- α-cristobalite SiO2(101) with 4.9 single silanols per nm², band of the bend of OH bonded to Si (mixed with the Si-O stretch of OH bonded to Si; the lower in wavenumber of 2 such; 3 modes per cell) at the reacting site before the step O-H* + Si(nPr)Cl3 → O-Si(nPr)Cl2* + HCl, 1.6 nm² cell: PBEsol (remark: not checked against measurements; rough, from few k-points) total in-plane IR intensity per cell (both components added) 250 km/mol
- otherwise hydrogen-covered silicon (110) face, band of the Si-H stretch of SiH bonded to three Si (3 modes per cell) at the reacting site before the step SiHCl3(g) → SiHCl2* + Cl* (at two bonded surface atoms (bare Si and bare Si)), 1.3 nm² per periodic cell: rev-vdW-DF2 (remark: not checked against measurements) surface-normal component of the infrared intensity per cell 26 km/mol
- β-Si₃N₄(0001) with NH₂ and NH coverages of 6.0 and 6.0 nm⁻², band of the Si-N stretch of NH2 bonded to Si (mixed with the bend of CH bonded to two C and Hf; motion of the slab's own bonds; one mode per cell) at the reacting site after the step N-H* + Hf(MeCp)2Me(OMe) → N-Hf(MeCp)2(OMe)* + CH4, 1.5 nm² per periodic cell: rev-vdW-DF2 (remark: not checked against measurements; the product may have lower forms) surface-normal component of the infrared intensity per cell 0.0 km/mol
- α-Al₂O₃(0001) (hydroxylated, bridging OH: 15.3 nm⁻²), band of the O-H stretch of hydrogen-bonded OH bonded to two Al (one mode per cell) at the reacting site before the step O-H* + SiMe3(NMe2) → O-SiMe3* + HNMe2, 1.4 nm² per periodic cell: PBEsol (remark: not checked against measurements) surface-normal component of the infrared intensity per cell 0.2 km/mol
- (2×1)-reconstructed Ge(100) surface with each dimer capped by one SH and one H and all SH on the same side of the row, band of the S-H stretch of SH bonded to Ge (4 modes per cell), 1.3 nm² per periodic cell: PBEsol (remark: not checked against measurements; rough, from few k-points) total in-plane IR intensity per cell (both components added) 920 km/mol
- hydroxylated monoclinic HfO₂(001) (bridging OH density 7.6 nm⁻²), band of the bend of OH bonded to two Hf (the 3rd highest in wavenumber of 5 such; 4 modes per cell) at the reacting site after the step O-H* + HfCl4 → O-HfCl3* + HCl, 1.1 nm² per periodic cell: r2SCAN+rVV10 (remark: not checked against measurements; the product may have lower forms) surface-normal component of the infrared intensity per cell 13 km/mol